Simulation summary

Within r2SCAN+rVV10, Pm-3m LaMg(100) on I4/mmm Sr2TiO4(001) (remark: this method failed a lab check: work of separation) is found to have a work of separation of 1.79 J m⁻².
the aluminum(111)/xenon(111) interface was studied in r2SCAN+rVV10 with HSE06 band edges (remark: this method failed a lab check: a barrier's change between two metals on one substrate), where its E_c − E_F at the interface equals 2.95 eV and its E_F − E_v at the interface equals 4.02 eV.